Within r2SCAN on HSE06 geometries, interstitial F in InGaZnO4 (space group P2/m) (Ga and Zn ordered in rows, charge 0, spin 1/2, about Cs symmetry, nucleus: O with 2 Ga at 1.81 to 2.00 Å, with the most spin) is found to have a quadrupole coupling eQVzz/h of ¹⁷O of -7.56 MHz and a net spin on the atom (in its Voronoi cell) of 0.528 electrons. The band of the antisymmetric C-H stretch of CH3 bonded to N (the lower in wavenumber of 2 such; 2 modes per cell) at the reacting site after the step O-H* + SiMe2(NMe2)2 → O-SiMe(NMe2)2* + CH4 on α-cristobalite SiO2(101) with a single-silanol density of 4.9 nm⁻² (1.6 nm² supercell) was studied in r2SCAN+rVV10 (remark: such values missed their lab check in r2SCAN+rVV10; the product may have lower forms), where its harmonic wavenumber of the band's lowest mode equals 2993 cm-1 and its harmonic wavenumber of the band's highest mode equals 3010 cm-1. A C atom (bonded to H, 2 C and Co, and to 2 Mo of the surface) of intact adsorbed CoCp2 on bare Mo(110) (coverage 0.89 per nm²) was studied in r2SCAN ΔSCF on r2SCAN+rVV10 geometries (remark: not checked against measurements; partly dissociated, with a bond stretched by over 18%), where its core-level C 1s binding-energy shift (relative to C bonded to 4 H in gaseous CH4, after adding the adsorbate-free surface's work function) equals -1.36 eV, its initial-state part of the C 1s shift (relative to C bonded to 4 H in gaseous CH4, after adding the adsorbate-free surface's work function) equals 3.04 eV and its final-state (screening) part of the C 1s shift (relative to C bonded to 4 H in gaseous CH4, after adding the adsorbate-free surface's work function) equals -4.40 eV. The reaction O-H* + Mo(NtBu)2(NMe2)2 → O-Mo(NtBu)2(NMe2)* + HNMe2 (Mo(NtBu)2(NMe2)2 = bis(tert-butylimido)bis(dimethylamido)molybdenum) at a full inhibitor layer of (dimethylamino)trimethylsilane (bound by SiMe3(NMe2) + H* → SiC3H9* + C2H7N; 2.7 per nm²), less one molecule per cell, on amorphous Al2O3 with 7.2 OH/nm² (1.11 nm² surface unit cell) was studied in rev-vdW-DF2//r2SCAN+rVV10 (remark: not checked against measurements; from a constrained structure, not a true saddle; one patch of a glass that a learned potential made; the slab has a lower form; the true top may be higher), where its transition-state energy (relative to the separated reactants) equals 0.04 eV and its shift of the transition-state energy by the inhibitor (inhibited less uninhibited surface, each at its best site) equals 0.93 eV. An inhibitor layer of (diethylamino)trimethylsilane (bound by SiMe3(NEt2) → SiC7H18N* + ½ H2) on pristine Ru(0001) (1.57 nm² surface unit cell) was studied in RPBE//r2SCAN+rVV10 (remark: r2SCAN+rVV10 missed its lab check on layers' densities and losses), where its saturation coverage (until sites run out or further molecules gain over 1.0 eV less than the first) equals 1.9 molecules per nm². Within ωB97M-V//r2SCAN+rVV10, the reaction Hf(NMe2)4 → HfC8H24N4(H)* (in which the surface's O-H bond parts, with what it took from the surface in brackets; Hf(NMe2)4 = tetrakis(dimethylamido)hafnium) at a full inhibitor layer of (dimethylamino)trimethylsilane (bound by SiMe3(NMe2) + H* → SiC3H9* + C2H7N; 2.5 per nm²), less one molecule per cell, on amorphous HfO2 with 6.7 OH/nm² (1.19 nm² surface unit cell) (remark: not checked against measurements; from a constrained structure, not a true saddle; one patch of a glass that a learned potential made) is found to have a transition-state energy (relative to the separated reactants) of -0.93 eV, an activation barrier (from the adsorbed state) of 0.21 eV and a shift of the transition-state energy by the inhibitor (inhibited less uninhibited surface, each at its best site) of 1.71 eV. Within transition-state theory on rev-vdW-DF2//r2SCAN+rVV10, the reaction RuO4 → RuO3* + O* at a full inhibitor layer of trichloro(propyl)silane (bound by Si(nPr)Cl3 → SiC3H7Cl2* + Cl*; 2.0 per nm²), less one molecule per cell, on pristine Cu(111) (cell footprint 1.48 nm², gas pressure set to 10 Pa) (remark: not checked against measurements; its electronic state is in doubt; the inhibitors move aside, over an unknown barrier; the product can fall back, so it assumes a further step that takes 1 s; with estimated vibrations) is found to have a log10 of the net rate per site in s⁻¹, ignoring competing reactions (150 °C) of -6.0, a log10 of the net rate per site in s⁻¹, ignoring competing reactions (250 °C) of -4.7 and a log10 of the net rate per site in s⁻¹, ignoring competing reactions (350 °C) of -3.8. Si(100)-(2×1), with one H on each dimer atom, after replacing 3.4 H per nm² by Br (1.18 nm² cell) was studied in RPBE//r2SCAN+rVV10 (remark: r2SCAN+rVV10 missed its lab check on level shifts), where its shift of the vacuum level from the unmodified surface (against the potential deep in the slab) equals 0.60 eV. An ordered monolayer of the silanetriol C2H8O3Si (O-H* + R-Si(OH)3 → O-Si(OH)2R* + H2O, R = ethyl) on β-Si3N4(0001) with 6.0 OH and 6.0 NH per nm² was studied in optB88-vdW on rev-vdW-DF2 geometries (remark: this kind of calculation missed its lab check; the silanes aren't cross-linked), where its packing density with the lowest energy per molecule (out of 2 and 4) equals 2.00 molecules/nm².